Calculated properties

[DFT-r2SCAN] rock-salt lead sulfide, (210) face: surface formation energy = 0.28 J/m^2